DFT results

- tetragonal YCuAs2 (P4/nmm, #129): PET-OMat-S (machine-learned potential) ΔH_f -0.8 eV per atom
- monoclinic Mg2Cd2SeTe3 (C2, #5): MACE-MPA-0 (machine-learned potential) ΔH_f -0.7 eV per atom